Compound  Symmetry  System  measured  Theory  Result
CsH<sub>3</sub>F<sub>4</sub>  R3c, rhombohedral  -  -  HSE06  calculated band-gap energy 9.58 eV
Np2Pt3Si4  Cmcm  -  -  PBEsol  theoretical density 12.54 g/cm³; N(E<sub>F</sub>) 1.78 per eV per atom
ScCd3  P63/mmc  -  -  r²SCAN  heat of formation -0.24 eV atom⁻¹
Mn<sub>2</sub>GeN<sub>4</sub>  Fd-3m, cubic  -  -  r²SCAN  largest local moment 2.52 μ_B; saturation magnetization 0.00 T; energy advantage of parallel spin alignment over the best alternative arrangement -44 meV per magnetic atom
SbF5  P21  -  -  r2SCAN+U  heat of formation -2.41 eV atom⁻¹
ordered K<sub>1.25</sub>Na<sub>0.75</sub>S  Pm, monoclinic  -  -  HSEsol  heat of formation -1.17 eV atom⁻¹
CrCaLiO<sub>4</sub>  Imma, orthorhombic  -  -  a learned potential, which relaxed it where DFT didn't  relaxed volume (MLIP only) 11.96 Å³/atom; ΔE<sub>f</sub> (MLIP-only relaxation) -2.366 eV atom⁻¹; energy above the convex hull after relaxation with a machine-learned potential alone 108 meV atom⁻¹
MnSe<sub>2</sub>  Pnnm, orthorhombic  -  MnSe2 (P-3m1): saturation moment per atom = 1.3 μB (monolayer, film, approximate, MBE-grown on GaSe-seeded GaAs); MnSe2 (cubic, Pa-3): ordered moment = 5 μB (for Mn, 4.2 K)  r²SCAN  largest local moment 4.31 μ_B; saturation magnetization 0.00 T; unsigned degree of spin polarisation at E<sub>F</sub> 0.0 %; energy advantage of parallel spin alignment over the best alternative arrangement -86 meV per magnetic atom
SnNaN  P6<sub>3</sub>mc, hexagonal  -  -  derived from the RPA on formation and cohesion (on PBEsol's orbitals)  RPA formation energy per N atom -0.53 eV
MnFr<sub>2</sub>TeO<sub>6</sub>  C2/m, monoclinic  -  -  r2SCAN+U  largest local moment 2.60 μ_B; saturation magnetization 0.00 T; energy advantage of parallel spin alignment over the best alternative arrangement -6 meV per magnetic atom
LiNbCoAl4  P4/mmm  no spin  -  r²SCAN  theoretical density 4.20 g/cm³; atomisation energy per atom 4.20 eV atom⁻¹; N(E<sub>F</sub>) 0.30 per eV per atom
GdNa<sub>3</sub>F<sub>6</sub>  P2<sub>1</sub>/c, monoclinic  -  -  r2SCAN+rVV10  heat of formation -3.50 eV atom⁻¹
LuO<sub>2</sub>H  P6<sub>3</sub>mc, hexagonal  -  -  r2SCAN+D4  theoretical density 8.58 g/cm³; energy relative to competing phases 192 meV atom⁻¹
AlZnTa  Cmcm, orthorhombic  -  -  r²SCAN  V/N 14.9 Å³/atom
La<sub>3</sub>Te<sub>2</sub>I<sub>5</sub>  P2<sub>1</sub>/m, monoclinic  -  -  r²SCAN  theoretical density 5.18 g/cm³; energy relative to competing phases 26 meV atom⁻¹; atomisation energy per atom 4.05 eV atom⁻¹
NiIn2Se4  P-3m1  -  -  r2SCAN+rVV10  V/N 25.4 Å³/atom